DFT results

Q: What does DD-r²SCAN + one-dimensional multiphonon theory with HSE06 coupling give for Cd substituting for Ga next to a vacant Ga site (Cd_{Ga}–Va_{Ga}) in GaN (net spin 0 μB at charge 0 and 1 μB at charge -1, in a metastable form at charge -1) (remark: the same atoms are lower as another defect; a lower electronic state was found; depends on where the coupling is taken; such values missed their lab check badly, and real capture can be far faster)?
A: The direct multiphonon capture cross-section at 300 K (electron capture at charge 0) is 2.7e-17 cm².

Task: estimate the HSE result for Li substituting for Ga next to Sn substituting for Ga (Li_{Ga}–Sn_{Ga}) in β-Ga2O3 (C2/m) (charge +1, spin 1, on the Ga site with 4 O at a mean 1.84 Å and the Ga site with 6 O at a mean 2.00 Å, about Cs symmetry, nucleus: O with 3 Ga at 1.85 to 1.96 Å, 2.51 Å from the atom with the most spin, mean of 2 alike).
Answer: principal ¹⁷O hyperfine value (smallest in size) -4.97 MHz, principal ¹⁷O hyperfine value (middle in size) -5.09 MHz, principal ¹⁷O hyperfine value (largest in size) -35.5 MHz and core-polarization part of the isotropic ¹⁷O hyperfine coupling 8.54 MHz

Task: estimate the r²SCAN result for an In atom (bonded to 5 O; to 6 O without the defect; 2.57 Å from the defect) at an O vacancy (charge +2; the missing O was bonded to 3 In and 1 Ga; nearest metals In at 2.4 Å, Ga at 2.5 Å, In at 2.5 Å, In at 2.6 Å and Ga at 3.3 Å) in amorphous oxide of In and Ga in the atomic ratio 2:1 (remark: not checked against measurements; a learned potential made the glass; includes a lasting rearrangement of the glass; without the cell's charged background, about 0.2 eV higher per unit of positive charge; with the core hole its sign may differ).
Answer: initial-state In 1s binding-energy shift (relative to its element's mean in the defect-free film) -0.02 eV and initial-state In 1s binding-energy shift (relative to the same atom without the defect) 0.01 eV

Task: estimate the rev-vdW-DF2 result for an ordered monolayer of the amine C12H27N (R-NH2 → RNH2*, R = dodecyl) on Nb(110) (clean surface) (5.21 molecules per nm², 2 per cell) (remark: this kind of calculation missed its lab check).
Answer: monolayer thickness (from the uncoated surface's top atom to the molecules', not counting H) 16.5 Å

Q: What does HSE give for H interstitial in an amorphous In-Sc mixed oxide (In:Sc = 5:1 by moles of metal) (mean over 6 sites with 2 In around the site) (remark: a learned potential made the glass; probably too shallow; leaves out levels buried in the valence band)?
A: The filled Kohn-Sham level of H relative to the conduction band minimum (charge -1) is -2.05 eV.

Q: What does HSE06 on r²SCAN geometries give for an O atom (bonded to 2 In, 1 Ga and 1 Zn; to 2 In and 1 Ga without the defect; 1.69 Å from the defect) at an O vacancy holding one H (charge -1; as H on metal; the missing O was bonded to 2 In, 1 Ga and 1 Zn; nearest metals In at 2.1 Å, Zn at 2.1 Å, Ga at 2.3 Å, In at 2.9 Å and Ga at 3.4 Å) in amorphous mixed oxide of indium, gallium and zinc in the atomic proportions 2:3:1 (remark: such values missed their lab check; a learned potential made the glass; it may ionize in a larger cell; metals trap two of the electrons, and in HSE06 such forms are almost never as stable as charge +1)?
A: The quadrupole coupling C_Q of ¹⁷O is 3.73 MHz.

Task: estimate the HSE result for B substituting for Si next to La substituting for Hf (B_{Si}–La_{Hf}) in hafnon (HfSiO4) (in its lowest form at each charge) (remark: the supercell may bias an open shell's anisotropy; not checked against measurements).
Answer: change in formation energy at a hydrostatic volume change of -1.5% (charge -1, Fermi level at the valence band top) 230 meV, change in formation energy at a hydrostatic volume change of +1.5% (charge -1, Fermi level at the valence band top) -237 meV, change in formation energy at -2% biaxial strain in the (001) plane (charge -1, Fermi level at the valence band top) 372 meV, change in formation energy at +2% biaxial strain in the (001) plane (charge -1, Fermi level at the valence band top) -392 meV, change in formation energy at -1% strain under uniaxial stress along [100] in the most favourable orientation (charge -1, Fermi level at the valence band top) 84 meV and change in formation energy at +1% strain under uniaxial stress along [100] in the most favourable orientation (charge -1, Fermi level at the valence band top) -96 meV

Task: estimate the DD-PBE0 on HSE06 geometries result for Mo substituting for Zn (Mo_{Zn}) in ZnO (charge +2, spin 1, about C3v symmetry, nucleus: Mo with 5 O at 1.91 to 2.19 Å, part of the defect and with the most spin) (remark: transition-metal guests' couplings missed their lab check; the orbital term is left out, and may be large).
Answer: isotropic ⁹⁵Mo hyperfine coupling a 92.1 MHz and axial ⁹⁵Mo hyperfine coupling b (A∥ = a + 2b) -15.7 MHz

Task: estimate the rev-vdW-DF2 result for Rh(C2H4)* on Al/Rh-terminated RhAl(110) precovered with 11.9 Al*/nm² (1.01 nm² cell).
Answer: shortest bond from adsorbate Rh to surface Al 2.65 Å, Rh-C bond length within the adsorbate 2.25 Å, C-H bond length within the adsorbate 1.09 Å and C-C bond length within the adsorbate 1.40 Å

Task: estimate the r²SCAN result for the F-O pair (F off-centre on a vacant Ir site and O off-centre on a vacant Ir site) in Ir (Fm-3m) (108-site supercell, 2.28 Å apart, on lattice sites 2.72 Å apart, sharing no host neighbours, F beside 2 Ir, O beside 3 Ir).
Answer: shortest O-Ir distance 1.99 Å and displacement of O off the lattice site 1.18 Å

Q: What does rev-vdW-DF2 give for the band of the rock of CH2 bonded to C and N (mixed with the skeletal bend at CH2 bonded to two C; the 4th highest in wavenumber of 4 such; one mode per cell) at the reacting site after the step O-H* + SiMe3(NC4H8) → O-SiMe2(NC4H8)* + CH4 on OH-terminated α-cristobalite SiO2(101) with 4.9 single Si-OH groups per nm² (1.6 nm² cell) (remark: not checked against measurements; the product may have lower forms)?
A: The infrared intensity (per cell, field normal to the surface) is 0.1 km/mol.

Task: estimate the HSE result for Rh substituting for Hf (Rh_{Hf}) in ZrHfO4 (Pc) (polar orthorhombic phase, Hf and Zr in alternate (001) planes, charge -2, spin 1/2, about C1 symmetry, nucleus: Zr with 7 O at 1.96 to 2.29 Å, 3.49 Å from the atom with the most spin) (remark: hardly checked against measurements for such a metal; the isotropic part is numerically unsure by about 3 MHz; the isotropic part lacks core polarization).
Answer: principal ⁹¹Zr hyperfine value (smallest in size) 0.48 MHz, principal ⁹¹Zr hyperfine value (middle in size) 1.33 MHz and principal ⁹¹Zr hyperfine value (largest in size) 2.07 MHz